Computed values

At the r2SCAN+rVV10 level, In₃AsSe₃ (space group Cm, monoclinic) shows an electron density-of-states effective mass of 0.13 mₑ, an effective electron mass mn* in the direction of lowest mass of 0.10 mₑ, an effective electron mass mn* in the direction of largest mass of 0.19 mₑ, an interband spacing to the next-higher band at the electron band edge of 1.40 eV, a hole density-of-states effective mass of 1.16 mₑ and a minimum eigenvalue of the hole effective-mass tensor of 0.18 mₑ.
According to r2SCAN+rVV10, mercury(I) perrhenate (space group P1̄, triclinic) has an electron density-of-states effective mass of 1.87 mₑ, an effective electron mass mn* in the direction of lowest mass of 0.81 mₑ, an effective electron mass mn* in the direction of largest mass of 4.91 mₑ, an interband spacing to the next-higher band at the electron band edge of 0.92 eV, a hole density-of-states effective mass of 1.40 mₑ and a minimum eigenvalue of the hole effective-mass tensor of 0.90 mₑ.